Computed values

Calculations on a Ge atom occupying a Pd lattice site in L12 PdCu3 (space group Pm-3m, No. 221) (1/8 substitution) with WC yield a density of states within about 0.4 eV of the Fermi level of 0.311 states/eV per atom.